DFT results

With HISS, we obtain for Ti2Mo8AlNi [P-1] (at 6 GPa) a calculated band gap of 0.0 eV.
Calculations on Ta3NbO10 [P1] (-3% uniaxial strain along [100]) with DD-RSH-CAM yield a calculated band gap of 5.1 eV.
With SCAN, we obtain for trigonal Ni2In3 [P-3m1, no. 164] (+2.4% axial strain along [0001] at fixed cross-section) a calculated band gap of 0.0 eV.
With SOGGA, we obtain for trigonal Pt2In3 [P-3m1, no. 164] (-1% [11-20] uniaxial strain) a calculated band gap of 0.0 eV.